Simulation summary

According to r2SCAN meta-GGA, Sc2CS (R3m) (+2% biaxial strain in the (0001) plane, other dimensions held) has a calculated smallest valence-to-conduction band gap at the same k-point of 0.982 eV. At the WC level, Sr3BN3 (P4/mmm, No. 123) (same cell size and shape as Ca3BN3) shows a calculated smallest valence-to-conduction band gap at the same k-point of 0.315 eV. At the TASK level, AgBSe2 (Cc, No. 9) (at 4 GPa) shows a calculated smallest valence-to-conduction band gap at the same k-point of 1.571 eV. According to HSE06 hybrid DFT, ordered MgS0.25Se0.75 (Pm-3m, No. 221) (uniaxial ε_[001] = -1.5%, ε⊥ = 0) has a calculated smallest valence-to-conduction band gap at the same k-point of 2.799 eV. According to r2SCAN+rVV10, YBi3O4Se2 (Amm2, No. 38) has a calculated smallest valence-to-conduction band gap at the same k-point of 2.218 eV. At the r2SCAN meta-GGA level, ScGa2AlN4 (Pmm2, No. 25) shows a calculated smallest valence-to-conduction band gap at the same k-point of 3.186 eV. At the HSE06 hybrid DFT level, LaPtSbO6 (P312, No. 149) ((0001)-plane biaxial strain: -0.8%) shows a calculated smallest valence-to-conduction band gap at the same k-point of 4.333 eV. At the HSE06 hybrid DFT level, PdSeO3 (P21/m) shows a calculated smallest valence-to-conduction band gap at the same k-point of 3.205 eV. According to evGW0@r2SCAN, Ga2Sc2AlN5 (R3m, No. 160) (at 6 GPa) has a calculated smallest valence-to-conduction band gap at the same k-point of 2.754 eV. According to HSE06 hybrid DFT, rhombohedral germanium telluride (uniaxially strained by -1% along [1-100]) has a calculated smallest valence-to-conduction band gap at the same k-point of 1.032 eV, a strain-induced change in total energy of 0.616 meV per atom and a uniaxial stress (+ tensile, − compressive) of -0.709 GPa. At the DD-r2SCANH+SOC level, MgZn5S4Te2 (Cm, No. 8) shows a calculated smallest valence-to-conduction band gap at the same k-point of 2.222 eV. At the sX-LDA level, Cs2RbI3 (P-3m1, No. 164) (same cell size and shape as Cs2RbBr3) shows a calculated smallest valence-to-conduction band gap at the same k-point of 4.627 eV. According to HSE06 hybrid DFT, GeSi4C4Sn (I-4, No. 82) (uniaxially strained by -0.75% along [001]) has a calculated smallest valence-to-conduction band gap at the same k-point of 1.922 eV. According to HISS+SOC, CaB2Te4 (Cccm, No. 66) has a calculated smallest valence-to-conduction band gap at the same k-point of 0.959 eV. At the DSH level, Ag2HgGeS4 (I-42m, No. 121) (-3% biaxial strain in (001), no Poisson relaxation) shows a calculated smallest valence-to-conduction band gap at the same k-point of 1.755 eV. At the mBEEF level, MgY4Se7 (Cm) (+1% uniaxial strain along [010]) shows a calculated smallest valence-to-conduction band gap at the same k-point of 1.727 eV.